We ran r2SCAN+rVV10 on the reaction O-BCl2* + H2 → O-BHCl* + HCl (co-reactant's ligand exchange; following O-H* + BCl3 → O-BCl2* + HCl; the grafted B is bonded to one O of the surface) on α-cristobalite SiO2(101) at a hydroxyl coverage of 4.9 nm⁻² (one OH per silanol Si) (computational cell spanning 1.63 nm^2) and found that its saddle-point distance R(H···Cl) of the bond formed in the reaction is 1.59 Å, its saddle-point distance R(B···H) of the bond formed in the reaction is 1.31 Å, its H-H distance at the transition state (a bond that the reaction breaks) is 1.02 Å, its saddle-point distance R(B···Cl) of the bond broken in the reaction is 2.19 Å and its lower bound on the magnitude of the unstable-mode frequency at the transition state is 829 cm^-1. When the reaction S-H* + TiCl4 → S-TiCl3* + HCl (first ligand exchange) on Ge(100)-(2×1), with one SH and one H on each dimer, and every SH on the same side of the row (1.28 nm² cell) is calculated with r2SCAN+rVV10, the R(H-Cl) in the transition-state geometry, new bond is 1.42 Å, the R(Ti-S) in the transition-state geometry, new bond is 2.51 Å, the transition-state interatomic distance of the S–H bond broken in the reaction is 1.82 Å, the transition-state interatomic distance of the Ti–Cl bond broken in the reaction is 2.69 Å and the ν_i(TS), lower bound is 104 cm^-1. When the reaction O-H* + O-TaCl4* → (O)2TaCl3* + HCl (later ligand exchange; following O-H* + TaCl5 → O-TaCl4* + HCl; the grafted Ta is bonded to one O and two OH of the surface) on hydroxylated α-Al2O3(0001), with 15.3 bridging OH per nm² (1.37 nm² cell) is calculated with r2SCAN+rVV10, the R(H-Cl) in the transition-state geometry, new bond is 1.44 Å, the transition-state interatomic distance of the O–H bond broken in the reaction is 1.32 Å, the transition-state interatomic distance of the Ta–Cl bond broken in the reaction is 3.39 Å and the ν_i(TS), lower bound is 79 cm^-1.